First-principles data

* unpassivated InAs(110) surface, reaction MeOH → OMe* + H* (dissociative adsorption), periodic surface cell, 1.57 nm²: r2SCAN+rVV10 new H-As bond length in the product 1.53 Å, new O-In bond length in the product 2.02 Å